Calculated properties

crystal; system; functional; remark; average bond length of 4-fold coordinated O at the negative polar surface [angstrom]; avg. O Bader charge (bound to 4 cations, negative polar face) [e]; average bond length of OH coordinated to 2 cations on the negatively polarized surface [angstrom]; average Bader charge q_B of OH bridging 2 cations on the negatively polarised face [e]
isolated slab with 6 metal-atom layers built from bulk ferroelectric Pca21 Hf0.5Zr0.5O2 in the (100) orientation; spontaneous polarization along c, Hf/Zr/Hf/Zr plane sequence, top and bottom surfaces each with 2 HCl added per 26 Å²; r²SCAN+rVV10; not checked against measurements; 2.20; -1.34; 2.07; -0.65
isolated slab with 6 metal-atom layers built from bulk ferroelectric Pca21 HfO2 in the (001) orientation; polar axis: c, cell area: 26 Å², HCl uptake: 1 per face per cell, face labels: as-cut polarization; r²SCAN+rVV10; "not checked against measurements; the film left that phase as it relaxed, and what it became depends on the search"; 2.19; -1.35; 2.13; -0.66